First-principles data

According to r2SCAN+rVV10, the ligand transfer F* + SiF3Cl → Cl* + SiF4, which hands Cl to a top Ga atom (originally bonded to 3 F and 2 O) on fluorinated β-Ga<sub>2</sub>O<sub>3</sub>(010) with 11.6×10¹⁴ F/cm² (1.37 nm² cell) (remark: the surface is metastable, as it has a lower form) has a TS Bader partial charge on the reacting Ga atom of 2.06 e, a TS Bader partial charge on the reacting F atom of -0.85 e, a TS Bader partial charge on the reacting Si atom of 3.35 e and a TS Bader partial charge on the reacting Cl atom of -0.62 e.